| Compound | Space group | System | Functional | Remark | Electronic density of states near the Fermi level (within about 0.4 eV) [states/eV per atom] |
|---|---|---|---|---|---|
| TaVN2 | P3m1 | -3% uniaxial strain along [0001] | LDA (VWN) | - | 0.556 |
| HfTaC2 | Pm | - | r2SCAN | - | 0.235 |
| Hf4SSe5Te2 | Pm | on the lattice of Mo4SSe5Te2 | LDA | - | 0.604 |
| MnPtSb | P-43m | - | WC | doubtful | 0.591 |